DFT results

Q: What does PET-OMAD-S (machine-learned potential) give for Pb6S5 [C2/m]?
A: The atomic volume is 26.8 Å3/atom.